Calculated properties

formula & space group & case & functional & remark & result \\
\hline
*C$_{2}$H$_{5}$ → *CH$_{3}$CH + *H on t-WSi$_{2}$(112) (tetragonal phase, Si-terminated) & - & - & harmonic transition-state theory on optB88-vdW//rev-vdW-DF2 & the same calculation in rev-vdW-DF2 missed its lab check on barriers; the surface itself rearranges; the barrier may be too low, as DFT didn't follow the whole path & log10 of the site-normalized backward rate constant in s⁻¹ at unit coverages, 300 °C 2.8 \\
otherwise hydrogen-covered silicon (110) face & - & cell's unreacted Si-H bonds (8, held in place) around the step SiH2Cl* → SiH* + HCl(g) (at two bonded surface atoms (Si-SiH2Cl and Si-H)), 1.3 nm² cell & PBEsol Born charges & not checked against measurements; the product may have lower forms; rough, from few k-points & combined infrared band strength of their stretches following the step, for polarisation normal to the surface 44 km/mol \\
amorphous phase of In-Ga-Zn-O with 2:1:1 cation stoichiometry & - & In atom (bonded to 6 O; 3.93 Å from the defect) at an O vacancy (charge 0; the missing O was bonded to 2 In and 2 Zn; nearest metals Zn at 1.6 Å, In at 1.9 Å, In at 2.2 Å, Zn at 2.4 Å and In at 3.5 Å) & HSE06 on r2SCAN geometries & such values missed their lab check, which had only other elements; a learned potential made the glass & ¹¹⁵In NQCC (C_Q) 179 MHz \\
the reaction H2* + F* → HF* + H* on Ru/Si-terminated CsCl-type RuSi(110) & - & - & rev-vdW-DF2 & - & H···H distance in the TS, breaking bond 0.94 Å; H-F bond length in the transition state (forming bond) 1.42 Å; ν$_{imag}$ of the transition state (magnitude, slab frozen) 564 1/cm; net adsorbate charge at the transition state from Bader analysis -0.54 e; E$_{ZPE}$(TS) − E$_{ZPE}$(IS) -0.04 eV \\
vacuum-separated HfO$_{2}$ (011) slab containing 8 cation planes and constructed from the non-centrosymmetric orthorhombic structure (space group Pca2_1) & - & polar axis c, with 2 × (OH⁻ added on the positive face and H⁺ added on the negative face) per 37 Å² cell & r2SCAN+rVV10 & not checked against measurements; includes the effect of the field from its faces' net charge; it may have no barrier to the lower form; only metastable & excess normal force per unit width per face along the 5.22 Å cell edge (positive in tension) -1.88 N/m; excess stress per surface transverse to the 5.22 Å cell edge (positive values tensile) 4.12 N/m; unsigned excess shear stress τ per film face along the cell's 5.22 Å side 0.17 N/m \\
the reaction SiCl2F2* → SiClF2* + Cl* on Si-terminated NiSi2(111) & - & - & optB88-vdW//rev-vdW-DF2 & not checked against measurements & ΔE$_{rxn}$ (species adsorbed separately) -0.87 eV \\
4H-carborundum & - & sodium incorporated on the carbon sublattice, 4H polytype, hexagonal (h) C site, charge +3, Na relaxed off the site, like an interstitial beside a vacancy & r2SCAN meta-GGA & - & on-site force constant of Na along the softest direction 4.7 eV/Å²; Na self-force constant in the principal direction of intermediate stiffness 11.9 eV/Å²; on-site spring constant k$_{max}$ of sodium in the direction of greatest stiffness 15.2 eV/Å² \\
perovskite LaAlO3 & - & stress-free, space group Imma & r2SCAN+rVV10 & not checked against measurements; its symmetry isn't settled & relative contribution of O orbitals to the VB edge 0.96; La contribution to the conduction band minimum 0.88; O contribution to the conduction band minimum 0.12 \\
gaseous CoO(OH)⁺ & - & quartet, cation of: hydroxooxocobalt & PBE0-D3(BJ)//ωB97X-D3(BJ) & a ground state's spin is unsure & electronic energy of the S = 5/2 state relative to the S = 3/2 state 0.13 eV \\
Rh_1 on Ni(111) & - & - & r2SCAN+rVV10 & this method missed its lab check on barriers & hopping diffusion barrier E$_{hop}$ along the lowest-barrier direction 0.051 eV \\
formation of W(NH$_{2}$)(OH)F$_{4}$ from WOF$_{4}$ and NH$_{3}$ via gas-phase addition & - & - & ωB97X-D3(BJ) (ωB97X-V for some structures) & - & S(TS) − S(separated reactants) at 298 K and 1 bar on the singlet spin surface -137.0 J/(mol K); zero-point energy correction to the activation enthalpy from separated reactants (singlet pathway) -3.4 kJ/mol \\
2H-moly disulfide & P6$_{3}$/mmc, No. 194 & rhodium incorporated on the molybdenum sublattice & r2SCAN+rVV10 & the spin is unsure & number of unpaired electrons per defect of charge -1 0.0 \\